First-principles data

## O interstitial defect in amorphous Ga2O3, site-averaged, E_F at the CBM, relative to ½O2
HISS results
remark: a learned potential made the glass; not checked against measurements, and a related check on crystals missed
formation energy in charge state 0: 1.02 eV
formation energy in charge state -2: -3.18 eV

## second transition state in the aqueous cleavage of the Si-O bond of SiF3-OGe(OH)3 (a cluster model of SiGe's oxide) by HF2⁻, 3 further explicit waters, etchant at 1 mol/L, associative path; at this point: Si-F forms and 4 H transfers
ωB97M-V/SMD//B3LYP-D4 results
Si–O(leaving group) Wiberg bond index: 0.60
IAO net charge q(Si) of the central atom: 2.01 e
leaving O atom charge (IAO): -0.96 e
Si-F WBO (bond being formed): 0.17

## gas-phase ion-pair formation e⁻ + GaMe3(PMe3) → GaMe2(PMe3)⁺ + CH3⁻ + e⁻
B2GP-PLYP-D3(BJ)//ωB97X-D3(BJ) results
remark: not checked against measurements
thermodynamic threshold (T = 0 K): 7.85 eV

## amorphous Si3N4 with 4.3×10¹⁴ cm⁻² NH2 and 4.3×10¹⁴ cm⁻² NH, reaction N-H* + HfCl4 → N-HfCl3* + HCl at a full inhibitor layer of butanal (bound by butanal → C4H8O*; 0.9 per nm²), 1.16 nm² supercell, gas pressure 10 Pa
transition-state theory on r2SCAN+rVV10 results
remark: not checked against measurements; from a constrained structure, not a true saddle; its edge-sharing tetrahedra may be unusually reactive; one patch of a glass that a learned potential made; the slab has a lower form; with estimated vibrations
Arrhenius activation energy for reaction from the adsorbed state (250 °C): 0.69 eV
log10(ν / s⁻¹) of the reaction out of the adsorbed state at 250 °C: 13.1
lg(k/s⁻¹) for the reaction starting from the adsorbed state, 250 °C: 6.5
log10(k_rev/s⁻¹) at 250 °C: 12.5
log10 of the reactive sticking probability at 250 °C: 0.0

## Ca-doped polar orthorhombic Hf0.5Zr0.5O2 (Pca2₁) with Ca on 3.12% of cation sites and charge-compensating vacancies on 1.56% of O sites, (111)-oriented film at -2% epitaxial strain, biaxial, one Zr16Hf15CaO63 special quasirandom structure, uniform switching through the Pbcm phase, oxygen ions passing through the cation planes
DFT-LDA results
remark: the same calculation in r2SCAN+rVV10 missed its lab check; real films switch at far lower fields
intrinsic switching field from the maximum slope of the energy path, forward: 16.7 MV/cm
intrinsic coercive field from max. dE/dP along the path, backward switching: 20.0 MV/cm

## the gas-phase reaction TaCl5 → TaCl4 + Cl
a collision-limit estimate on PBE0-D3(BJ) with Lindemann falloff results
remark: not checked against measurements
log k upper limit (base 10, k in s⁻¹) at 300 °C and 100 Pa N2: -14.6

## wurtzite aluminum nitride, complex of a Be-for-Al substitution and an Al vacancy, spin state with total moment 2 μB for defect charge +2 and 1 μB for defect charge +1
HSE06 hybrid DFT results
remark: the same atoms are lower as another defect; such barriers missed their lab check, and real ones can be far lower
non-radiative hole-capture barrier by Marcus theory, starting from charge state +1: 0.00 eV

## the reaction Mo((CH3)3CN)2(CH3NCH2)(N(CH3)2)* → Mo((CH3)3CN)2(N(CH3)2)* + CH3NCH2* on Mo(321)
harmonic transition-state theory on RPBE//rev-vdW-DF2 results
log10(k_f/s⁻¹) at 200 °C: 9.0
log10(k_f/s⁻¹) at 300 °C: 9.6
log10(k_f/s⁻¹) at 400 °C: 10.1
log10 k_b (s⁻¹ per site, unit coverages) at 300 °C: -7.6